Crystal & Space group & Case & Method & Result \\
\hline
Co2AlSi2 & P-3m1 & +3% biaxial strain in the (0001) plane & r2SCAN+rVV10 & average DOS within approximately ±0.2 eV of the Fermi level 0.330 states/eV per atom \\
trigonal Nb$_{5}$TaS$_{6}$ & P$\bar{3}$1m & - & HSE06 & lowest zone-center optical phonon frequency (negative if imaginary) 95.33 cm⁻¹ \\